OV⁰ (side Ge) in 3C-SiC at strain ε = (−1, −1, 0)% and isotopic abundances of 6.4% ¹³C and 0.5% ²⁹Si by r2SCAN with broken-symmetry determinants → ΔEST (singlet minus triplet) 0.20 eV
NV⁻ in diamond (ε = (−0.5, −0.5, +0.25)%) by r2SCAN with broken-symmetry determinants → ΔEST (singlet minus triplet) 0.30 eV
OV (q = 0) in 3C-SiC with strain components (+0.15%, +0.15%, −2%) by r2SCAN with broken-symmetry determinants → ΔEST (singlet minus triplet) 0.19 eV